According to TM, YAl3O6 in C2/c (remark: doubtful: it includes the strain energy of another functional's geometry) has an energy of formation of -3.26 eV/atom.